formula; symmetry; theory; density [g/cm³]; energy above competing phases [meV/atom]
LiCrV4O12; C2/c; r2SCAN+U; 3.89; 19